formula & theory & work of separation [J/m²] & work of adhesion (at most twice the metal's surface energy) [J/m²] & contact angle [degrees] & spacing [Å] \\
\hline
Ta(110) on Ta-ended Ta2B(001) (CuAl2 structure) & r²SCAN+rVV10 & 4.90 & 4.90 & 45 & 2.45 \\